With PBE+D3, we obtain for beta-zinc diphosphide (remark: doubtful: it includes the strain energy of another functional's geometry) a formation energy of -0.22 eV/atom. Experiment gives ZnP2 (phase not stated) a formation enthalpy of -101.7 kJ/mol (298 K).

Calculations on MgSbF₅ in P2₁/c, no. 14 (-0.8% biaxial strain in the (010) plane) with DFT-LDA yield a hole mass (harmonic mean over directions) of 4.114 m_e, an energy relative to the unstrained cell of 0.374 meV/atom and a mean in-plane stress, positive in tension of -0.571 GPa.

With HSE06@PBE, we obtain for Bi₄PO₄Cl in C2/m, no. 12 a computed band gap of 0.98 eV.

Calculations on Hf₅Al₂C₃ in R3̄m, no. 166 with PET-OMAD-S (machine-learned potential) yield an elastic constant C44 of 96.86 GPa.